Simulation summary

crystal, symmetry, case, functional, result
tetragonal ordered Hf0.5Zr0.5TiVRu, P-4m2, on the lattice of HfZrTi2Mn2Ru2, r2SCAN meta-GGA, magnetic moment per atom 0.67 μ_B/atom
monoclinic lead aluminate, P2_1/m, -, LAK, harmonic average of the effective mass of holes over crystal directions 0.885 m0
monoclinic ordered Mg0.2Hg0.4Zn0.4Te, C2, -, HSE06 hybrid DFT, crystal density 6.122 g/cc; mean NN distance 2.746 Å
tetragonal La2Li3AlPb4, P-4m2, -, DFT (PBEsol), mean atomic volume 23.8 Å³/atom